crystal; space group; case; theory; surface energy γ [J m⁻²]
CaSn2O5(001) surface; P-1; half a layer of Sn termination above O; r2SCAN; 1.44
L12 ScIr3(110) surface; -; half a layer of Ir termination above ScIr; r2SCAN; 2.48